Calculated properties

| Compound | System | Theory | Remark | Reaction enthalpy at 298 K [eV] |
|---|---|---|---|---|
| the reaction Pt(acac)2(g) + 2 AlH3(N(CH3)3)(g) → Pt(s) + 2 AlH2(acac)(g) + 2 N(CH3)3(g) + H2(g) | acac: acetylacetonate | ωB97M-V with measured sublimation enthalpies | this method missed its lab check | -4.35 |
| reaction Ir(EtCp)(chd)(g) + 4.633 N2H4(g) → Ir(s) + 139/15 HCN(g) + 17/3 H2(g) + 56/15 CH4(g) | chd: 1,3-cyclohexadiene | ωB97M-V with measured sublimation enthalpies | this method missed its lab check | 4.29 |